formula  case  theory  remark  result
first intermediate in the aqueous cleavage of the Si-N bond of Si(OSiH3)2(NH2)-NHSiH3 (a cluster model of silicon oxynitride) by HF2⁻ with NH4⁺  3 further explicit waters, etchant at 1 mol/L, its parts already together, associative path; at this point: adduct  B3LYP-D4/C-PCM  -  Si-N distance (bond to the leaving group) 1.731 Å; Si-F distance (new bond) 1.740 Å; angle between the new bond and the bond to the leaving group 90 degrees
third intermediate in the aqueous cleavage of the Si-N bond of Si(NH2)(OH)2-NH2 (a cluster model of silicon nitride) by OH⁻ with N(CH3)4⁺  3 further explicit waters, etchant at 1 mol/L, its parts already together, associative path; at this point: adduct  B3LYP-D4/C-PCM  -  Si-N distance (bond to the leaving group) 2.061 Å
product complex of the gas-phase ligand exchange Ni(Me-amd)2 + SiH2Cl2 → Ni(Me-amd)Cl + SiH2ClN(C(CH3)(NCH3))(CH3)  singlet; Me-amd: N,N'-dimethylacetamidinate  ωB97X-D3(BJ)  spin-contaminated  Si-N distance (bond that the reaction forms) 1.79 Å; Si-N Mayer bond order (bond that the reaction forms) 0.89
second transition state in the aqueous cleavage of the Si-N bond of Si(OSi(OH)3)(OH)2-NHSiH3 (a cluster model of nitride with silica on it) by H3PO4 with H3O⁺  3 further explicit waters, etchant at 1 mol/L, its parts already together, associative path; at this point: Si-N breaks  B3LYP-D4/C-PCM  -  Si-N distance (bond to the leaving group) 2.602 Å; magnitude of the imaginary frequency 116 cm-1
the intermediate in the aqueous cleavage of the Si-N bond of Si(SiH3)3-NHSiH3 (a cluster model of silicon-rich nitride) by OH⁻  3 further explicit waters, etchant at 1 mol/L, associative path; at this point: adduct  B3LYP-D4/C-PCM  -  Si-N distance (bond to the leaving group) 1.778 Å; Si-O distance (new bond) 1.821 Å; angle between the new bond and the bond to the leaving group 87 degrees
first transition state of the Si-N bond-breaking wet-etch reaction between aqueous HF and Si(NH2)3-NH2 (SiN_x cluster model)  4 further explicit waters, etchant at 1 mol/L, associative path; at this point: Si-F forms  B3LYP-D4/C-PCM  -  Si-N distance (bond to the leaving group) 1.864 Å; magnitude of the imaginary frequency 151 cm-1; Si-F distance (forming bond) 2.293 Å; angle between the forming bond and the bond to the leaving group 76 degrees
second reaction intermediate for Si–N bond cleavage by HF in the silicon nitride cluster model Si(NH2)2(OH)-NHSiH3 in aqueous solution  6 further explicit waters, etchant at 1 mol/L, associative path; at this point: adduct  B3LYP-D4/C-PCM  -  Si-N distance (bond to the leaving group) 1.738 Å
reactant complex of the gas-phase addition MoO2Br2 + SiH3N(CH3)2 → MoO(N(CH3)2)(SiH3O)Br2  S = 0  ωB97X-D3(BJ)  -  Si-N distance (bond that the reaction breaks) 1.81 Å; Si-N Mayer bond order (bond that the reaction breaks) 0.80; Mo-N distance (bond that the reaction forms) 2.31 Å; Mo-N Mayer bond order (bond that the reaction forms) 0.42; Si-O distance (bond that the reaction forms) 3.44 Å; Si-O Mayer bond order (bond that the reaction forms) 0.00
the third transition state in the aqueous cleavage of the Si-N bond of Si(NHSiH3)F2-NHSiH3 (a cluster model of silicon nitride) by HO2⁻ (keeping its O-O bond)  3 further explicit waters, etchant at 1 mol/L, associative path; at this point: Si-N breaks  B3LYP-D4/C-PCM  -  Si-N distance (bond to the leaving group) 2.476 Å; magnitude of the imaginary frequency 150 cm-1
the second intermediate in the aqueous cleavage of the Si-N bond of SiF2-NH in the ring SiF2NH(SiH2NH)3 (a cluster model of silicon nitride) by acid hydrolysis with H3O⁺  3 further explicit waters, etchant at 1 mol/L, associative path; at this point: adduct  B3LYP-D4/C-PCM  -  Si-N distance (bond to the leaving group) 1.858 Å; Si-O distance (new bond) 1.659 Å; angle between the new bond and the bond to the leaving group 116 degrees
the first transition state in the aqueous cleavage of the Si-N bond of SiF3-N(SiH3)2 (a cluster model of silicon nitride) by HF  no further explicit waters, etchant at 1 mol/L, associative path; at this point: Si-F forms and H transfer  B3LYP-D4/C-PCM  -  Si-N distance (bond to the leaving group) 1.762 Å; magnitude of the imaginary frequency 810 cm-1; Si-F distance (forming bond) 2.283 Å; angle between the forming bond and the bond to the leaving group 69 degrees
the second transition state in the aqueous cleavage of the Si-N bond of Si(NH2)2-NH in the ring Si(NH2)2NH(SiH2NH)3 (a cluster model of silicon nitride) by HF with H3O⁺  3 further explicit waters, etchant at 1 mol/L, its parts already together, associative path; at this point: 2 H transfers  B3LYP-D4/C-PCM  -  Si-N distance (bond to the leaving group) 1.730 Å; magnitude of the imaginary frequency 677 cm-1
third transition state in the aqueous cleavage of the Si-N bond of Si(OSiH3)3-NHSiH3 (a cluster model of silicon oxynitride) by H2PO4⁻  3 further explicit waters, etchant at 1 mol/L, associative path; at this point: Si-N breaks  B3LYP-D4/C-PCM  -  Si-N distance (bond to the leaving group) 2.444 Å; magnitude of the imaginary frequency 126 cm-1
the third transition state in the aqueous cleavage of the Si-N bond of Si(CH3)(OH)2-NHSiH3 (a cluster model of SiCN) by HF2⁻ with NH4⁺  3 further explicit waters, etchant at 1 mol/L, its parts already together, associative path; at this point: Si-N breaks  B3LYP-D4/C-PCM  -  Si-N distance (bond to the leaving group) 2.393 Å; magnitude of the imaginary frequency 135 cm-1
the transition state of the gas-phase reaction Si(CH3)2(N(CH3)2)2 + Si(NH2)(OSiH3)3 → Si(CH3)2(NH2)(N(CH3)2) + Si(OSiH3)3(N(CH3)2)  singlet path; second reactant: a molecular model of an amino group on oxide; surface modeled: silicon oxynitride  ωB97X-D3(BJ)  -  Si-N distance (shorter breaking bond) 1.92 Å; Si-N Mayer bond order (shorter breaking bond) 0.84; Si-N distance (longer breaking bond) 2.14 Å; Si-N Mayer bond order (longer breaking bond) 0.49; Si-N distance (shorter forming bond) 1.84 Å; Si-N Mayer bond order (shorter forming bond) 0.82
initial intermediate in the rupture of the Si-N bond of SiF3-NHSiF3, a molecular model of silicon nitride, by the HF2⁻ anion in water  3 further explicit waters, etchant at 1 mol/L, associative path; at this point: adduct  B3LYP-D4/C-PCM  -  Si-N distance (bond to the leaving group) 1.736 Å; Si-O distance (new bond) 1.711 Å; angle between the new bond and the bond to the leaving group 123 degrees
second Si–N cleavage intermediate of Si(NHSiH3)F2-NHSiH3 (SiN_x cluster model) in water with H2F3⁻ as the attacking species  3 further explicit waters, etchant at 1 mol/L, associative path; at this point: adduct  B3LYP-D4/C-PCM  -  Si-N distance (bond to the leaving group) 1.707 Å
gas-phase addition MoOCl4 + SiH3N(CH3)2 → Mo(N(CH3)2)(SiH3O)Cl4  -  ωB97X-V  -  Si-N distance (broken bond, in the product) 4.14 Å; Si-N Mayer bond order (broken bond, in the product) 0.00; Mo-N distance (new bond in the product) 1.91 Å; Mo-N Mayer bond order (new bond in the product) 1.19; Si-O distance (new bond in the product) 1.69 Å; Si-O Mayer bond order (new bond in the product) 0.86
second TS of Si-N bond scission by H3PO4 in aqueous solution (SiF3-N(SiH3)2 cluster model of silicon nitride)  6 further explicit waters, etchant at 1 mol/L, associative path; at this point: H transfer  B3LYP-D4/C-PCM  -  Si-N distance (bond to the leaving group) 1.812 Å; magnitude of the imaginary frequency 932 cm-1
TS4 for the aqueous cleavage of the Si-N bond in the SiF3-NHSi(CH3)3 cluster model of SiCN by H3PO4  3 further explicit waters, etchant at 1 mol/L, associative path; at this point: H transfer  B3LYP-D4/C-PCM  -  Si-N distance (bond to the leaving group) 1.927 Å; magnitude of the imaginary frequency 164 cm-1
the second intermediate in the aqueous cleavage of the Si-N bond of Si(NHSiH3)(NH2)2-NHSiH3 (a cluster model of silicon nitride) by H3PO4 with H3O⁺  3 further explicit waters, etchant at 1 mol/L, its parts already together, associative path; at this point: adduct  B3LYP-D4/C-PCM  -  Si-N distance (bond to the leaving group) 1.842 Å; Si-O distance (new bond) 1.655 Å; angle between the new bond and the bond to the leaving group 113 degrees
sixth transition state in the aqueous cleavage of the Si-N bond of Si(NH2)2(OH)-NHSiH3 (a cluster model of silicon nitride) by H3PO4  6 further explicit waters, etchant at 1 mol/L, associative path; at this point: Si-N breaks  B3LYP-D4/C-PCM  -  Si-N distance (bond to the leaving group) 3.024 Å; magnitude of the imaginary frequency 48 cm-1
TS2 for Si–N bond cleavage in Si(NHSiH3)2(NH2)–NH2 (silicon nitride cluster model) by H2F3⁻ in water  3 further explicit waters, etchant at 1 mol/L, associative path; at this point: Si-N breaks  B3LYP-D4/C-PCM  -  Si-N distance (bond to the leaving group) 3.297 Å; magnitude of the imaginary frequency 71 cm-1
intermediate species in Si–N bond rupture via H3PO4 attack on Si(OH)3-N(CH3)SiH3 (a molecular model of SiCN) in aqueous medium  3 further explicit waters, etchant at 1 mol/L, associative path; at this point: adduct  B3LYP-D4/C-PCM  -  Si-N distance (bond to the leaving group) 2.025 Å
second transition state in the aqueous cleavage of the Si-N bond of Si(OSiH3)(NH2)2-NHSiH3 (a cluster model of silicon oxynitride) by HF with HCl  3 further explicit waters, etchant at 1 mol/L, its parts already together, associative path; at this point: Si-O forms  B3LYP-D4/C-PCM  -  Si-N distance (bond to the leaving group) 1.737 Å; magnitude of the imaginary frequency 93 cm-1; Si-O distance (forming bond) 2.788 Å; angle between the forming bond and the bond to the leaving group 74 degrees
the third transition state in the aqueous cleavage of the Si-N bond of Si(OH)3-NHSiF3 (a cluster model of silicon nitride) by water (helped by H3PO4)  3 further explicit waters, etchant at 1 mol/L, associative path; at this point: Si-N breaks  B3LYP-D4/C-PCM  -  Si-N distance (bond to the leaving group) 2.291 Å; magnitude of the imaginary frequency 95 cm-1
Si(NHSiH3)2(NH2)-NHSiH3 cluster (model of silicon nitride) at the second transition state of aqueous Si-N cleavage by OH⁻ with N(CH3)4⁺  3 further explicit waters, etchant at 1 mol/L, its parts already together, associative path; at this point: H transfer  B3LYP-D4/C-PCM  -  Si-N distance (bond to the leaving group) 1.999 Å; magnitude of the imaginary frequency 844 cm-1
second TS of Si-N bond scission by HF in aqueous solution (Si(OH)3-NH2 cluster model of silicon nitride)  1 further explicit water, etchant at 1 mol/L, associative path; at this point: Si-N breaks  B3LYP-D4/C-PCM  -  Si-N distance (bond to the leaving group) 2.745 Å; magnitude of the imaginary frequency 68 cm-1